DFT results

r2SCAN+rVV10 gives InP(111)B covered by TlAgTe(001) a work of separation of 0.724 J/m², a shortest distance across of 2.41 Å and an interface dipole of -0.611 eV.
r2SCAN+rVV10 predicts that I4/mmm Sr4As2O(001) on P63/mmc WSe2(0001) has a work of separation of 0.445 J/m², a shortest distance across of 3.19 Å and an interface dipole of -0.677 eV.
r2SCAN+rVV10 gives ZrRh$_{3}$(110) covered by MgAu(110) a work of separation of 3.10 J/m², a shortest distance across of 2.52 Å and a contact potential of -0.244 eV.
r2SCAN+rVV10 predicts that MgCl$_{2}$(0001) covered by Au(111) (remark: this method failed a lab check: work of separation) has a work of separation of 0.320 J/m².
r²SCAN predicts that the interface between a-La$_{0.5}$Ti$_{0.5}$O$_{1.5}$N$_{0.17}$ and 4H-SiC (remark: a learned potential made the glass) has an insulator density of 5.03 g/cm³ and an insulator's optical permittivity of 4.57.
r²SCAN predicts that the Al/Si(110) interface has an interface energy of 1.05 J/m².
r2SCAN+rVV10 gives AlP(110) covered by LaTaO$_{4}$(100) a work of separation of 1.53 J/m², a shortest distance across of 1.83 Å and an interface dipole of -2.70 eV.
r2SCAN+rVV10 gives orthorhombic SrZrO$_{3}$(001) covered by HgCdTe$_{2}$(100) [zincblende (110)] a work of separation of 0.678 J/m², a shortest distance across of 2.20 Å and an interface dipole of 0.520 eV.
r2SCAN+rVV10 with HSE06 band edges predicts that an Ag(100)/Sr$_{3}$P$_{4}$(010) stack (remark: this method failed a lab check: a barrier's change between two metals on one substrate) has an electron barrier of 0.521 eV and a hole barrier of 0.980 eV.
r²SCAN gives V$_{3}$Ti in contact with a-HfO$_{2}$ (remark: a learned potential made the glass) a work function of the parted electrode of 3.69 eV and a unrelaxed work of separation of 3.88 J/m².
r2SCAN+rVV10 with HSE06 band edges predicts that Pmc21 AlGaN2(110) [wurtzite (10-10)] on P21/c Ba2Bi2O5(100) has a valence offset (film less substrate) of 0.147 eV and a conduction offset (film less substrate) of 1.81 eV.
When the interface of InP with GaAs is measured, the conduction band offset is 0.43 eV (in size). HSE06 + spin-orbit coupling predicts that the GaAs–InP heterointerface, strained to In$_{0.75}$Ga$_{0.25}$P (001) has an electron barrier from the first layer into the second of -0.0161 eV, a hole barrier from the first layer into the second of 0.435 eV, a computed first layer's gap of 0.992 eV and a computed second layer's gap of 1.41 eV.
r2SCAN+rVV10 with HSE06 band edges gives ZnP$_{2}$(001)/Rb$_{2}$SnCl$_{6}$(111), fit 2 a valence offset (film less substrate) of 2.96 eV and a conduction offset (film less substrate) of 1.31 eV.
r2SCAN with HSE06 band edges predicts that the Ti/ZnSe(001) interface (remark: this method failed a lab check: a barrier's change between two contacts on one III–V crystal; this method failed a lab check: a barrier's change between two nitrides or other such compounds on Si or Ge) has an electron barrier of 1.05 eV and a hole barrier of 1.24 eV.
r2SCAN+rVV10 with HSE06 band edges predicts that a bilayer with HfNCl on top of ZrNI has an electron barrier from the lower sheet into the upper of 0.0869 eV.
r2SCAN+rVV10 predicts that I-42d CuInSe2(110) on P-4m2 HgCdTe2(100) [zincblende (110)] has a shortest distance across of 2.79 Å and an interface dipole of 0.450 eV.
r2SCAN+rVV10 with HSE06 band edges gives an Ag(100)/Ba$_{3}$TiS$_{5}$(001) stack, fit 2 (remark: this method failed a lab check: a barrier's change between two metals on one substrate) an electron barrier of 0.322 eV and a hole barrier of 1.88 eV.
HSE06 with r2SCAN's spin-orbit shift gives a bilayer with arsenene on top of PtO$_{2}$ a computed lower sheet's gap of 3.43 eV and a computed upper sheet's gap of 2.12 eV.
r2SCAN+rVV10 with HSE06 band edges predicts that MgF$_{2}$(110)/ZnTe(110) has a valence offset (film less substrate) of -6.23 eV and a conduction offset (film less substrate) of 1.37 eV.
a dielectric-dependent hybrid + spin-orbit coupling gives YLuO3/PbZr0.75Ti0.25O3 on CaZrO3(001) a hole barrier from the first layer into the second of -0.520 eV, a computed first layer's gap of 6.36 eV and a computed second layer's gap of 2.98 eV.
r2SCAN+rVV10 gives cubic LaAlO$_{3}$(110) covered by AgCuS(110), fit 2 a work of separation of 0.739 J/m², a shortest distance across of 1.95 Å and an interface dipole of 1.20 eV.
r2SCAN+rVV10 with HSE06 band edges gives Cs$_{2}$TeCl$_{6}$(110)/CuInSe$_{2}$(110) a valence offset (film less substrate) of -2.38 eV and a conduction offset (film less substrate) of 0.0719 eV.
r2SCAN with HSE06 band edges gives Ba3Ir on amorphous HfO2 (remark: a learned potential made the glass; doubtful) a hole barrier of 4.66 eV.
r2SCAN+rVV10 with HSE06 band edges gives a PrHg(100)/ZnGa$_{2}$O$_{4}$(100) stack (remark: this method failed a lab check: a barrier's change between two metals on one substrate; 4f levels left out) an electron barrier of 0.247 eV and a hole barrier of 4.17 eV.
r²SCAN predicts that monoclinic SrAs$_{2}$P [#12] has a bulk modulus of 46 GPa.
r2SCAN with HSE06 band edges predicts that LuTa in contact with a-HfO$_{2}$ (remark: a learned potential made the glass; doubtful) has a hole barrier of 4.51 eV.
r2SCAN+rVV10 gives 4H SiC(11$\bar{2}$0) covered by Ag(111), fit 2 a shortest distance across of 2.25 Å and an interface dipole of -0.617 eV.
r2SCAN+rVV10 gives hexagonal Si$_{3}$N$_{4}$(10$\bar{1}$0) covered by RuAl(100) (remark: this method failed a lab check: work of separation) a work of separation of 3.71 J/m².
r2SCAN+rVV10 with HSE06 band edges predicts that Pm-3n V3Sb(111) on P63/mmc MoTe2(0001) (remark: this method failed a lab check: a barrier's change between two metals on one substrate) has an electron barrier of 0.543 eV and a hole barrier of 0.666 eV.
r2SCAN+rVV10 with HSE06 band edges predicts that P42/nmc ZrO2(100) on Fd-3m ZnAl2S4(110), fit 2 has a valence offset (film less substrate) of -1.02 eV and a conduction offset (film less substrate) of 1.26 eV.
r²SCAN predicts that Cd$_{3}$Pt in contact with a-HfSiO$_{4}$ (remark: a learned potential made the glass) has a work function of the parted electrode of 3.87 eV and a unrelaxed work of separation of 0.518 J/m².
r2SCAN+rVV10 gives Rb$_{2}$PtS$_{2}$(011) covered by SrF$_{2}$(111) a work of separation of 0.309 J/m², a shortest distance across of 2.71 Å and an interface dipole of 0.577 eV.